PBE0-D3(BJ)//ωB97X-D3(BJ) predicts that gaseous RhH(OH)Cl3 (remark: a species has a lower, rearranged form) has a spin-state splitting (singlet minus triplet) of 22.4 kJ/mol.
r2SCAN-D4//ωB97X-D3(BJ) predicts that gaseous Pt(CH3CH(CH3)O)F5 (remark: the singlet is spin-contaminated, so the true gap may be twice this; a species has a lower, rearranged form; strong spin-orbit coupling is left out) has a spin-state splitting (singlet minus triplet) of 5.5 kJ/mol.